Si(110), each top Si atom capped by one H, after adsorption of 9.6 H nm⁻², 1.25 nm² supercell by r2SCAN+rVV10 (remark: a rebuilt layer, which a real surface needn't reach; from a provisional projection) → mean ICOHP of the intact back bonds to Si before the modification (surface Si bonded to 1 H of the added atoms) -5.54 eV, mean ICOHP of the intact back bonds to Si after the modification (surface Si bonded to 1 H of the added atoms) -5.59 eV
initially bare β-Si3N4(10-10), after adsorbing 6.0 Cl per nm², 1.32 nm² cell by r2SCAN+rVV10 (remark: a rebuilt layer, which a real surface needn't reach; from a provisional projection) → mean ICOHP of the intact back bonds to Si before the modification (surface N bonded to 1 Cl of the added atoms) -10.63 eV, mean ICOHP of the intact back bonds to Si after the modification (surface N bonded to 1 Cl of the added atoms) -8.05 eV